Sr$_{2}$CoAuN [P4/mmm], V$_{Co}^{0}$, supercell of 30 atoms
functional: r2SCAN
remark: doubtful
spin polarisation of the electronic states near the Fermi level: -4.64 %
net magnetic moment of the simulation cell (spin only): 1.53 μB
maximum local spin moment: 1.353 μB

Cu3Au-type TiPt$_{3}$, Cr$_{Ti}$, 1 in every 8 substituted
functional: HSE06
spin polarisation of the electronic states near the Fermi level: 26.00 %
net magnetic moment of the simulation cell (spin only): 4.023 μB
maximum local spin moment: 3.833 μB

Ir2ZnAl, (110) film, about 13 Å thick, with Co for the outermost Ir
functional: r2SCAN
spin polarisation of the electronic states near the Fermi level: -13.46 %
maximum local spin moment: 1.645 μB

Cs$_{2}$PbCrCl$_{6}$ [I4/m], Sb$_{Pb}$, 1 in every 4 substituted
functional: HSE06
spin polarisation of the electronic states near the Fermi level: 89.46 %
net magnetic moment of the simulation cell (spin only): 17 μB
maximum local spin moment: 3.736 μB

ZrCoPt$_{2}$ [I4/mmm], (100) face, 3.9 Å thin film
functional: AM05
remark: doubtful
spin polarisation of the electronic states near the Fermi level: -41.42 %

ordered Hf$_{0.75}$Zr$_{0.25}$Fe [P4/mmm], (110) face, 6.6 Å thin film
functional: r2SCAN
spin polarisation of the electronic states near the Fermi level: -48.24 %
maximum local spin moment: 2.400 μB

rock-salt nickelous oxide
functional: r2SCAN
remark: not the ground state; doubtful
spin polarisation of the electronic states near the Fermi level: 42.11 %

Fe$_{3}$GaAl$_{2}$ [P4/mmm]
functional: HSE06
remark: doubtful: the average over energy may be far from the value at the Fermi level itself, and can even change the other way
spin polarisation of the electronic states near the Fermi level: -34.97 %